{"compound": "lanthanum borate (LaBO3)", "space_group": "Pnma", "system": "temperature: 300, grain: 20", "method": "Boltzmann equation in PET-MAD, on a structure that the potential relaxed and DFT didn't", "average κ_L at 300 K (MLIP, BTE) [W/(m K)]": 3.36, "highest principal lattice thermal conductivity at 300 K from the Peierls–Boltzmann equation with a machine-learned force field [W/(m K)]": 3.64, "Boltzmann-transport lattice thermal conductivity κ_l along the poorest-conducting direction at 300 K from a machine-learned force field [W/(m K)]": 3.06, "lattice thermal conductivity anisotropy ratio κ_max/κ_min at 300 K (BTE, machine-learned potential)": 1.19, "average isotopically pure lattice thermal conductivity at 300 K (BTE, machine-learning potential) [W/(m K)]": 3.57, "average phonon linewidth as a percentage of frequency at 300 K from a BTE calculation with a machine learning potential (MLP) [%]": 2.52}
{"compound": "Ta3W2B5", "space_group": "C2/c", "method": "r²SCAN", "G [GPa]": 218, "E [GPa]": 534}
{"compound": "tantalum triselenide (TaSe3)", "space_group": "P2_1/m", "method": "r²SCAN, for the best-conducting or the mean polarisation", "remark": "above a zero of ε1 at 0.52 eV that is too damped to count", "lowest plasmon energy ħω_p (highest-conductivity or averaged polarization) [eV]": 21.27}
{"compound": "Li4Au2InSn", "space_group": "P4/mmm", "method": "r²SCAN", "G [GPa]": 16, "E [GPa]": 43}